Simulation summary

## tetragonal PdCo2CrN [#123]
r2SCAN results
R(589 nm): 51.79 %
refractive index at a wavelength of 589 nm: 3.072
imaginary part of the refractive index at 589 nm: 2.985
refractive index at a wavelength of 193 nm: 1.423
imaginary part of the refractive index at 193 nm: 1.777

## rhombohedral InSc3O6 [#146]
G0W0+BSE results
R(589 nm): 13.55 %
refractive index at a wavelength of 589 nm: 2.165

## PdSe2 [Pa-3], at 4 GPa
PBEsol results
R(589 nm): 50.74 %
refractive index at a wavelength of 589 nm: 2.223
imaginary part of the refractive index at 589 nm: 2.768
refractive index at a wavelength of 193 nm: 1.525
imaginary part of the refractive index at 193 nm: 1.143

## MnB4 [Pnnm], +1.5% uniaxial strain along [100]
PBEsol results
R(589 nm): 41.19 %
refractive index at a wavelength of 589 nm: 4.258
imaginary part of the refractive index at 589 nm: 1.148
refractive index at a wavelength of 193 nm: 2.172
imaginary part of the refractive index at 193 nm: 1.814